Simulation summary

CsK$_2$As$_7$P$_4$ (No. 1)
functional: r2SCAN+rVV10
net magnetic moment μ: 0.00 μ_B/atom